Simulation summary

At the r2SCAN with HSE06's shift level, amorphous Nb₂O₅–SiO₂ (34.2 mol% Nb₂O₅, 65.8 mol% SiO₂) (remark: a learned potential made the glass) shows a calculated optical gap E_opt from Tauc extrapolation of 4.56 eV and a RI at 633 nm of 1.773.